Simulation summary

At the r²SCAN level, orthorhombic PdSi (ε = +2.25% along [010], all other strain components zero) shows a mean nearest-neighbour distance of 2.441 angstrom, a shortest bond length from Pd to its first coordination sphere of 2.441 angstrom and a maximum distance from Pd to its first-shell neighbors of 2.943 angstrom.
According to r2SCAN+rVV10, C<sub>3</sub>H<sub>6</sub>N<sub>8</sub> (space group P-1) (at 1 GPa) has a theoretical bandgap energy of 4.30 eV.
According to r2SCAN+D3(BJ), NbWS<sub>2</sub>Se<sub>2</sub> (space group Pm) ((001) plane strained biaxially by +0.8%) has a lattice parameter a of 5.779 angstrom, a b of 3.332 angstrom, a cell parameter along the c axis of 12.60 angstrom, a ρ of 6.827 g/cm3, a mean nearest-neighbour distance of 2.478 angstrom and a shortest bond length from S to its first coordination sphere of 2.426 angstrom.
According to DFT-LDA, LiLuNiPb (space group F-43m) ((001) plane strained biaxially by +0.5%) has a theoretical bandgap energy of 0.28 eV.